Computed values

1. Sn4WO11 (space group P-1, #2): r2SCAN compression modulus 163 GPa
2. W2AsTe4 (space group P-3m1, #164): HSE06 theoretical bandgap energy 1.2 eV
3. YRh4B4 (space group P42/n, #86): r2SCAN net magnetization 0.0 μB per atom
4. AlV3O6F2 (space group Pmm2, #25): r2SCAN+U density 4.31 g/cc, decomposition energy ΔEd (compound minus competing phases) 32 meV/atom